Computed values

formula; space group; case; method; remark; result
bixbyite In2O3; Ia-3; interstitial Zn, charge +2, no free-carrier scattering, 1e20 defects/cm³; PBEsol (partly with r2SCAN force constants) + T-matrix and Boltzmann transport; "the same calculation in r2SCAN missed its lab check on dopants that give free carriers; the defect's scattering is probably a little low"; lattice thermal conductivity κL at 300 K with the defect modeled as a massless force-constant perturbation 9.03 W/mK
MgO (magnesium monoxide); -; arsenic substitutional on oxygen, q = -1, defect density 1×10²⁰ cm⁻³, without phonon-carrier scattering; HSE06 (partly with r2SCAN force constants) + T-matrix and Boltzmann transport; "the same calculation in r2SCAN missed its lab check on dopants that give free carriers; the defect's scattering is probably a little low"; κL (300 K, defect IFC perturbation only) 37.1 W/mK
InAs (indium monoarsenide); -; tellurium substitutional on arsenic, q = +1, without phonon-carrier scattering; PBEsol (partly with r2SCAN force constants) + T-matrix and Boltzmann transport; "the same calculation in r2SCAN missed its lab check on dopants that give free carriers; the defect's scattering is probably a little low; the host's gap nearly or wholly closes in this functional"; "lattice thermal conductivity κL (300 K, 1e17 defects/cm³) 20.8 W/mK; phonon heat conductivity for 1 × 10¹⁸ defects per cubic centimetre at 300 K 20.7 W/mK; kL (300 K, defect conc. 1e19 cm⁻³) 19.8 W/mK; lattice heat conductivity for 1 × 10²⁰ defects per cubic centimetre at 300 K 15.4 W/mK; kL (300 K, defect conc. 1e21 cm⁻³) 8.32 W/mK"
4H-carborundum; -; sodium substitutional on silicon, 4H polytype, quasi-cubic Si site, charge q = 0, spin moment 3 μB, defect density 1 × 10²⁰ cm⁻³, orientational average; HSE06 (partly with r2SCAN force constants) + T-matrix and Boltzmann transport; "the same calculation in r2SCAN missed its lab check; leaves out scattering by the defect's spin or reorientation; the change in the bonds probably reaches beyond the atoms calculated; from a small supercell, whose images affect the defect strongly"; "κL (300 K, boundary MFP 20 nm) 24.0 W/mK; κL (300 K, boundary MFP 100 nm) 49.2 W/mK; κL (300 K, boundary MFP 1000 nm) 85.9 W/mK"
β-gallia; -; nitrogen substitutional on oxygen, 3-coordinated O site shared by two Ga tetrahedra, net charge +1, nitrogen shifted off the lattice site, phonon–carrier scattering omitted, N_defect = 1×10^20 cm^-3, orientation-averaged; PBEsol (partly with r2SCAN force constants) + T-matrix and Boltzmann transport; "the same calculation in r2SCAN missed its lab check on dopants that give free carriers; the defect's scattering is probably a little low"; "κL (300 K, boundary MFP 20 nm) 5.17 W/mK; κL (300 K, boundary MFP 100 nm) 8.27 W/mK; κL (300 K, boundary MFP 1000 nm) 12.5 W/mK"
zinc-blende boron nitride; -; magnesium interstitial, q = +2, defect density 1×10²⁰ cm⁻³, without phonon-carrier scattering; r2SCAN + T-matrix and Boltzmann transport; "this method missed its lab check on dopants that give free carriers; the defect's scattering is probably a little low"; lattice thermal conductivity κL at 300 K with the defect modeled as a massless force-constant perturbation 322 W/mK
rutile GeO2; P42/mnm; N on O's site, charge -1, no free-carrier scattering, 1e20 defects/cm³, averaged over directions; PBEsol (partly with r2SCAN force constants) + T-matrix and Boltzmann transport; the same calculation in r2SCAN missed its lab check on dopants that give free carriers; lattice thermal conductivity κL at 300 K in the mass-only approximation for defect scattering 44.9 W/mK
diamond (carbon); -; substitutional molybdenum impurity, q = +1, S = 1/2, no scattering by free electrons or holes; PBEsol (partly with r2SCAN force constants) + T-matrix and Boltzmann transport; "the same calculation in r2SCAN missed its lab check on dopants that give free carriers; leaves out scattering by the defect's spin or reorientation; rough, as its electronic state depends on the k-points; sensitive to a small gap between the defect's levels"; "lattice thermal conductivity κL (300 K, 1e17 defects/cm³) 2230 W/mK; phonon heat conductivity for 1 × 10¹⁸ defects per cubic centimetre at 300 K 1990 W/mK; kL (300 K, defect conc. 1e19 cm⁻³) 1190 W/mK; lattice heat conductivity for 1 × 10²⁰ defects per cubic centimetre at 300 K 316 W/mK"
AlAs (aluminium arsenide); -; silicon interstitial, q = +2, defect density 1×10²⁰ cm⁻³, without phonon-carrier scattering; r2SCAN + T-matrix and Boltzmann transport; "this method missed its lab check on dopants that give free carriers; the defect's scattering is probably a little low"; "κL (300 K, boundary MFP 20 nm) 6.17 W/mK; κL (300 K, boundary MFP 100 nm) 11.5 W/mK; κL (300 K, boundary MFP 1000 nm) 18.3 W/mK"
diamond cubic Si; Fd-3m; Fe on Si's site, charge -1, 1 unpaired electron, no free-carrier scattering, 1e20 defects/cm³; PBEsol (partly with r2SCAN force constants) + T-matrix and Boltzmann transport; "the same calculation in r2SCAN missed its lab check on dopants that give free carriers; leaves out scattering by the defect's spin or reorientation; rough, as its electronic state depends on the k-points"; "lattice thermal conductivity κL at 300 K in the mass-only approximation for defect scattering 103 W/mK; κL (300 K, defect IFC perturbation only) 46.3 W/mK"
monoclinic HfO2; P21/c; C on O's site, threefold O site, charge -2, no free-carrier scattering, 1e20 defects/cm³, averaged over directions; HSE06 (partly with r2SCAN force constants) + T-matrix and Boltzmann transport; "the same calculation in r2SCAN missed its lab check on dopants that give free carriers; the defect's scattering is probably a little low; the host's anharmonic force constants fit less well than usual"; κL (300 K, defect IFC perturbation only) 10.9 W/mK
wurtzite beryllium monoxide; -; zinc substitutional on beryllium, q = -2, defect density 1×10²⁰ cm⁻³, without phonon-carrier scattering, orientational average; r2SCAN + T-matrix and Boltzmann transport; "this method missed its lab check on dopants that give free carriers; the defect's scattering is probably a little low"; κL (300 K, defect IFC perturbation only) 126 W/mK
rutile tin(IV) oxide; P4_2/mnm; nickel substitutional on tin, defect charge q = 0, n_def = 1 × 10^20 cm^-3, orientation-averaged; HSE06 (partly with r2SCAN force constants) + T-matrix and Boltzmann transport; the same calculation in r2SCAN missed its lab check; "lattice thermal conductivity κL at 300 K in the mass-only approximation for defect scattering 43.6 W/mK; κL (300 K, defect IFC perturbation only) 41.5 W/mK"
α-Al2O3; R-3c; In on Al's site, charge -2, In relaxed off the site, no free-carrier scattering, averaged over directions; HSE06 (partly with r2SCAN force constants) + T-matrix and Boltzmann transport; "the same calculation in r2SCAN missed its lab check on dopants that give free carriers; the defect's scattering is probably a little low; may not be converged in the phonon mesh"; "lattice thermal conductivity κL (300 K, 1e17 defects/cm³) 37.3 W/mK; phonon heat conductivity for 1 × 10¹⁸ defects per cubic centimetre at 300 K 36.9 W/mK; kL (300 K, defect conc. 1e19 cm⁻³) 34.4 W/mK; lattice heat conductivity for 1 × 10²⁰ defects per cubic centimetre at 300 K 24.1 W/mK; kL (300 K, defect conc. 1e21 cm⁻³) 10.6 W/mK"
zinc-blende boron monophosphide; -; sodium interstitial, q = +1, defect density 1×10²⁰ cm⁻³, without phonon-carrier scattering; r2SCAN + T-matrix and Boltzmann transport; this method missed its lab check on dopants that give free carriers; "κL (300 K, boundary MFP 20 nm) 25.3 W/mK; κL (300 K, boundary MFP 100 nm) 57.9 W/mK; κL (300 K, boundary MFP 1000 nm) 126 W/mK"
zinc-blende Ge0.5Si0.5; -; nickel substitutional on germanium, modeled as ordered, uncharged defects at 1E20/cm³; r2SCAN + T-matrix and Boltzmann transport; "this method missed its lab check; rough, as its electronic state depends on the k-points; the real, disordered material conducts heat much less well"; "lattice thermal conductivity κL at 300 K in the mass-only approximation for defect scattering 120 W/mK; κL (300 K, defect IFC perturbation only) 24.3 W/mK"
wurtzite AlN; P63mc; vacancy on N's site, charge +3, no free-carrier scattering, 1e20 defects/cm³; HSE06 (partly with r2SCAN force constants) + T-matrix and Boltzmann transport; "the same calculation in r2SCAN missed its lab check on dopants that give free carriers; the defect's scattering is probably a little low; a lower structure may have been missed; this charge state may not be the stable one"; "phonon thermal conductivity normal to the c-axis at 300 K 142 W/mK; c-axis lattice thermal conductivity κL at 300 K 135 W/mK"
GaP (gallium monophosphide); -; hydrogen interstitial, q = -1, without phonon-carrier scattering; HSE06 (partly with r2SCAN force constants) + T-matrix and Boltzmann transport; "the same calculation in r2SCAN missed its lab check on dopants that give free carriers; the defect's scattering is probably a little low; may not be converged in the phonon mesh"; "lattice thermal conductivity κL (300 K, 1e17 defects/cm³) 112 W/mK; phonon heat conductivity for 1 × 10¹⁸ defects per cubic centimetre at 300 K 103 W/mK; kL (300 K, defect conc. 1e19 cm⁻³) 76.6 W/mK; lattice heat conductivity for 1 × 10²⁰ defects per cubic centimetre at 300 K 41.9 W/mK; kL (300 K, defect conc. 1e21 cm⁻³) 19.2 W/mK"
zinc-blende aluminum monophosphide; -; beryllium substitutional on aluminum, q = -1, defect density 1×10²⁰ cm⁻³, without phonon-carrier scattering; PBEsol (partly with r2SCAN force constants) + T-matrix and Boltzmann transport; "the same calculation in r2SCAN missed its lab check on dopants that give free carriers; the defect's scattering is probably a little low"; κL (300 K, defect IFC perturbation only) 77.0 W/mK
ZnInGaO4 (IGZO); R3m; erbium substitutional on zinc, ordered host, defect charge +1, carrier scattering of phonons omitted, direction-averaged; PBEsol (partly with r2SCAN force constants) + T-matrix and Boltzmann transport; "the same calculation in r2SCAN missed its lab check on dopants that give free carriers; the defect's scattering is probably a little low; the real, disordered material conducts heat much less well"; "lattice thermal conductivity κL (300 K, 1e17 defects/cm³) 23.2 W/mK; phonon heat conductivity for 1 × 10¹⁸ defects per cubic centimetre at 300 K 23.1 W/mK; kL (300 K, defect conc. 1e19 cm⁻³) 21.9 W/mK; lattice heat conductivity for 1 × 10²⁰ defects per cubic centimetre at 300 K 17.3 W/mK; kL (300 K, defect conc. 1e21 cm⁻³) 9.69 W/mK"
cubic BAs; F-43m; F on As's site, charge +1, 1 unpaired electron, F relaxed off the site, no free-carrier scattering; HSE06 (partly with r2SCAN force constants) + T-matrix and Boltzmann transport; "the same calculation in r2SCAN missed its lab check on dopants that give free carriers; leaves out scattering by the defect's spin or reorientation; from a small supercell, whose images affect the defect strongly"; "lattice thermal conductivity κL (300 K, 1e17 defects/cm³) 1560 W/mK; phonon heat conductivity for 1 × 10¹⁸ defects per cubic centimetre at 300 K 1140 W/mK; kL (300 K, defect conc. 1e19 cm⁻³) 371 W/mK; lattice heat conductivity for 1 × 10²⁰ defects per cubic centimetre at 300 K 92.8 W/mK"
InP (indium monophosphide); -; niobium substitutional on indium, q = +2, defect density 1×10²⁰ cm⁻³, without phonon-carrier scattering; PBEsol (partly with r2SCAN force constants) + T-matrix and Boltzmann transport; "the same calculation in r2SCAN missed its lab check on dopants that give free carriers; the defect's scattering is probably a little low; from a small supercell, whose images affect the defect strongly"; κL (300 K, defect IFC perturbation only) 20.0 W/mK
β-trisilicon tetranitride; -; magnesium substitutional on silicon, charge q = 0, 2S = 2, n_def = 1×10²⁰ cm⁻³, direction-averaged; r2SCAN + T-matrix and Boltzmann transport; "this method missed its lab check; leaves out scattering by the defect's spin or reorientation; this method makes the pure crystal's conductivity far too high; the force constants are rough; sensitive to a small gap between the defect's levels"; "κL (300 K, boundary MFP 20 nm) 15.8 W/mK; κL (300 K, boundary MFP 100 nm) 28.5 W/mK; κL (300 K, boundary MFP 1000 nm) 47.9 W/mK"
Ge (germanium); -; substitutional rhodium impurity, q = -1, defect density 1×10²⁰ cm⁻³, without phonon-carrier scattering; r2SCAN + T-matrix and Boltzmann transport; "this method missed its lab check on dopants that give free carriers; rough, as its electronic state depends on the k-points"; "κL (300 K, boundary MFP 20 nm) 6.41 W/mK; κL (300 K, boundary MFP 100 nm) 11.5 W/mK; κL (300 K, boundary MFP 1000 nm) 15.9 W/mK"